## Hf3ZrSb2As2 (space group P-3m1), P-3m1 order with 5% unlike pairs
optPBE-vdW results
electronic DOS in a window of about ±0.4 eV centered on the Fermi energy: 0.293 states/eV per atom

## HfRhGa intermetallic (space group Pnma, No. 62)
SevenNet-l3i5 (machine-learned potential) results
bulk modulus K: 127 GPa

## mercury beryllium sulfide Hg3Be2S5 (space group R3m, No. 160), -3% uniaxial strain along [0001], other dimensions held
r²SCAN results
average nearest-neighbor distance: 2.251 Å
shortest bond length from Be to its first coordination sphere: 2.009 Å
longest Be–neighbour distance in the first coordination sphere: 2.289 Å

## Ta2AgO6 (space group P-1)
GGA-PBEsol results
atomic volume: 13.2 Å3/atom

## Ga3In4As6Sb (space group R3m, No. 160)
HISS+SOC results
remark: doubtful: the gap is so narrow that the bands may be crossed or inverted
calculated E_g: 0.14 eV

## HgCuAgGeTe4 (space group P1, No. 1)
GGA-PBEsol results
electronic DOS in a window of about ±0.4 eV centered on the Fermi energy: 0.277 states/eV per atom
energy difference ΔE with respect to the I-4 ordered configuration: 28.25 meV atom⁻¹

## silica (space group P6322, No. 182), -2.4% uniaxial strain along [11-20]
HSE results
absorption edge at α = 10 μm⁻¹: 9.677 eV
optical reflectivity at a wavelength of 589 nm: 2.921 %
n(589 nm): 1.412
extinction coefficient κ (λ = 589 nm): 0.000
n(193 nm): 1.487
extinction coefficient κ (λ = 193 nm): 0.000
experimental value: unstrained SiO2 (amorphous): refractive index 1.46 (infrared)

## CS14 (space group R-3m, No. 166)
rVV10 results
m_e*: 0.49 mₑ

## Cr2PdSe6 (space group P-31m), at 2 GPa
PBEsol+SOC results
electronic DOS in a window of about ±0.2 eV centered on the Fermi energy: 0.490 states/eV per atom
maximum site-projected spin moment: 2.448 μ_B
maximum on-site orbital magnetic moment (absolute value): 0.017 μ_B

## molybdenum tungsten thallium oxide MoWTl2O8 (space group Cmmm, No. 65)
GGA-PBEsol results
electronic DOS in a window of about ±0.4 eV centered on the Fermi energy: 0.298 states/eV per atom
energy difference ΔE with respect to the Immm ordered configuration: 1.707 meV atom⁻¹

## Nb7Sn (space group I4/mmm)
MACE-MPA-0 (machine-learned potential) results
polycrystalline shear modulus in the Voigt-Reuss-Hill approximation: 38.83 GPa
E_Hill: 108.6 GPa
C11: 232.7 GPa
C12: 171.5 GPa
C13: 145.8 GPa
C33: 214.9 GPa

## WMoO6, sheet
SCAN results
remark: doubtful
E_vac − E_VBM: 9.12 eV

## Sn3Mg3Se4Te2 (space group C2/m, No. 12)
GGA-PBEsol results
atomic volume: 25.5 Å3/atom

## Fe6ZnSi (space group P-6m2)
GGA-PBEsol results
ΔE_f: -0.14 eV/atom

## AuC2N3 (space group Cmcm, No. 63)
GAM results
remark: doubtful
hole effective mass (harmonic mean over directions): 0.877 mₑ

## titanium vanadium chromium nitride TiV2CrN4 (space group Imma, No. 74), Imma order with 62% unlike pairs
r²SCAN results
remark: doubtful: the run may have ended in a false, metastable or unconverged electronic or spin state
electronic DOS in a window of about ±0.4 eV centered on the Fermi energy: 0.586 states/eV per atom
spin polarization near E_F: 37.14 %
maximum site-projected spin moment: 2.640 μ_B